Formula; Space group; Case; Functional; Remark; Result
reaction Al(N(CH3)2)(hfac)* → Al(N(CH3)2)* + hfac* on Al/Cu-terminated η2-CuAl(001) (axes b < c < a); -; hfac: hexafluoroacetylacetonate; rev-vdW-DF2; this method puts whole depositions too far uphill; reaction energy relative to isolated adsorbed species, without coadsorbate interactions 0.81 eV
Nb4N3; #139; zinc diffusing by the vacancy mechanism, substitutional on the Nb site, paired with V_Nb; optB86b-vdW on r²SCAN geometries; not checked against measurements; impurity–vacancy binding energy (positive if attractive) 0.20 eV
GaN(10-10) with 1 ML of NH2 on Ga and 1 ML of H on N (1 ML = one per top-layer atom of that element); -; "surface N atom (bonded to H and Ga, and to Hf of the adsorbate; level with the adsorbate-free surface's top heavy atom) beside the adsorbed product of the step N-H* + Hf(NMe2)4 → N-Hf(NMe2)3* + HNMe2, areal coverage of 1.01 per square nanometer"; r²SCAN on r²SCAN+rVV10 geometries; the product may have lower forms; "N Bader charge (ground state) -1.54 e; final-state Bader charge of N, including the core-hole charge -1.31 e"
Ge dangling bond (Ge_3≡Ge•) with added Cl near the GeO2/Ge(001) interface; -; at a depth of 0.8 Å in the Ge from interface 1; HISS; "one site in one model; the site was built around H, so may be tight; a lower structure may be missing; not checked against measurements"; "Cl binding energy at fixed charge state q = 0 (free-atom reference, positive = bound) 2.83 eV; binding energy E_b with respect to a free Cl atom (E_F at the Ge VBM, E_b > 0 if bound) 2.83 eV; binding energy referenced to a single Cl atom in vacuum (Fermi level midway between the Ge VBM and CBM, positive for exothermic binding) 2.68 eV; binding energy E_b with respect to a free Cl atom (E_F at the Ge CBM, E_b > 0 if bound) 2.22 eV"
a-HfO2/a-SiO2 stack; -; "O atom (bonded to 1 H at 0.98 Å, 1 Si at 1.66 Å and 1 Hf at 2.35 Å; bonded to the added H; 0.7 Å into the amorphous SiO2 from the interface) at interstitial H (charge +1; 0.9 Å into the amorphous SiO2 from the interface) in a stack"; PBEsol ΔSCF on HSE06 geometries; "atoms' shifts narrowly missed their lab check; one small model of the interface; includes this model's interface dipole"; "O 1s XPS peak shift toward higher binding energy from the average position inside the amorphous HfO2 before the defect is introduced 2.87 eV; O 1s ΔBE (initial-state part, ref. mean BE inside a-HfO2 without the defect) 1.49 eV; O 1s binding energy shift arising from final-state effects, relative to the average line inside the amorphous HfO2 in the absence of the defect 1.38 eV"
monoclinic Ga2O3; -; H(i)–Zn(Ga) center, 4-fold O-coordinated Ga site, mean distance 1.84 Å, total magnetic moment 1 μB for q = +1 and 0 μB for q = 0; r²SCAN; such barriers missed their lab check, and real ones can be far lower; classical electron capture barrier at charge +1 from the configuration coordinate diagram 0.68 eV
diamond cubic Si; -; In(Si)–Au(Si) center, charge -1, spin 1/2, about Cs symmetry, nucleus: Si with 4 Si at 2.32 to 2.36 Å, 4.7 Å from the atom with the most spin, mean of 2 alike; HSE; -; "site spin magnetisation (Voronoi-cell integration) 0.016 electrons; integrated s spin density inside the atomic PAW sphere 0.002 electrons; atomic p spin population ρ_p (PAW sphere) 0.007 electrons"
intralayer B interstitial in free-standing monolayer InSe; -; -; r²SCAN+rVV10; "the same atoms are lower as another defect; not checked against measurements"; charge-neutral formation energy, α-B reference 3.80 eV
Mg and Si co-doped wurtzite AlN (16.7% and 16.7% of cation sites, respectively); -; (0001) epitaxial film, +2% biaxial strain, alloy modeled by one Al32Mg8Si8N48 SQS, polarization reversal of 48 formula units along the lowest path found without constraints; GGA-PBEsol; not checked against measurements; polarization reversal barrier 76.0 meV per formula unit
a-As2Se3; -; reaction As-As + HF → As-F + H-As of one molecule with one As-As bond, one 2.57 Å target bond screened for a low TS, attacked As coordinated by 2 Se and 1 As, leaving As coordinated by 2 Se and 1 As at 93° and 104° to the bond; r²SCAN on r²SCAN+rVV10 geometries; "the same calculation in r2SCAN+rVV10 missed its lab check on reaction energies; a learned potential made the glass"; product-state energy with the free molecule plus empty glass as the zero of energy (negative = more stable) 0.34 eV
TiN(100) (clean surface); -; "F atom (in C4F5; bonded to C, and to Ti of the surface) of reacted hexafluorobutadiene (split into C4F5 (on Ti) and F (on Ti)), areal coverage of 0.86 per square nanometer"; RPBE ΔSCF on r²SCAN+rVV10 geometries; "not checked against measurements; other products may be lower"; E_B(F 1s) plus adsorbate-free surface work function, minus E_B of F bonded to C in gaseous C4F6 (F–C 1.35 Å) -3.55 eV
decomposition of adsorbed CH2CO to adsorbed CH2 and adsorbed CO on the Ir(100) surface; -; -; RPBE//rev-vdW-DF2; -; "activation energy from the adsorbed reactant 0.25 eV; TS energy vs. gas-phase reactant -1.10 eV"